Task: estimate the rev-vdW-DF2 result for the band of the C-C stretch of CH3 bonded to C (mixed with the antisymmetric N-C stretch of CH2 bonded to C and N; rock of CH3 bonded to C; one mode per cell) at the reacting site after the step O-SiMe3* + SiH2(NEt2)2 → O-SiH2(NEt2)* + SiMe3(NEt2) (earlier: SiMe3(NMe2) binds at O-H and loses NMe2 as HNMe2) on alpha-cristobalite SiO2 (101) surface carrying 4.9 × 10¹⁴ single silanols/cm² (A_cell = 1.6 nm²) (remark: the product may have lower forms).
Answer: mean bond length ⟨r⟩ of the stretching bonds 1.527 Å

Q: What does PBEsol ΔSCF on r2SCAN+rVV10 geometries give for a C atom (bonded to 3 H and N; one of 4 alike) of intact adsorbed SiMe2(NMe2)2 on amorphous Al2O3 bearing 7.2 OH groups per square nanometer (adsorbate coverage of 0.90 per nm²) (remark: not checked against measurements; one small patch, and a learned potential made the glass; the surface is metastable, as it has a lower form)?
A: The C 1s BE shift referenced to C attached to 3 H and one N in BDMADMS vapor is 0.12 eV.